Calculated properties

DFT (PBEsol) run on orthorhombic GaTa [Cmcm] finished: lowest optical phonon frequency at Γ (imaginary shown as negative) = 78.83 1/cm, electron-phonon coupling parameter = 0.219, electronic mean free path at room temperature = 14.00 nm
GW (G0W0 from r2SCAN) run on rhombohedral NiO₄Sr₃ [R3̄c] finished: computed band-gap energy = 3.0 eV
r2SCAN meta-GGA run on In3BP2Sb2 [Pmm2] finished: lowest optical phonon frequency at Γ (imaginary shown as negative) = -217.5 1/cm
optB86b-vdW run on tetragonal GaRhSr [P4/nmm] finished: E_form = -0.6 eV atom⁻¹
MACE-MPA-0 (machine-learned potential) run on Mg2Zn5S7 [R3m], on the lattice of Mg2Cd5S7 (remark: without LO-TO splitting) finished: highest phonon wavenumber at q = 0 (without LO–TO splitting) = 296 1/cm
r2SCAN+rVV10 run on trigonal InPSeSn [P3m1] finished: effective mass of electrons = 0.08 m_e
r2SCAN-L run on trigonal AgSe₂Zr [P3̄m1] finished: E_form = -0.9 eV atom⁻¹
HSE06 hybrid DFT run on rhombohedral C₄Ti₂WZr [R3m] finished: DOS within ~0.2 eV of EF = 0.170 states/eV per atom